First-principles data

- TS for inward diffusion of B at Si-terminated PtSi(011), b < a < c convention, B at 1.3 atoms/nm², between its ground-state site within 2.37 Å and that between 2.37 and 4.73 Å deep: rev-vdW-DF2 B z-coordinate relative to the top atoms of the clean slab (positive towards vacuum) -3.23 Å, nearest-neighbor B–Si distance 1.90 Å, nearest-neighbor B–Pt distance 2.00 Å, partial charge on B from Bader analysis -0.30 e